We ran r2SCAN+U on Li3Ti2V3O10 (space group P-1) and found that its B_0 is 98 GPa.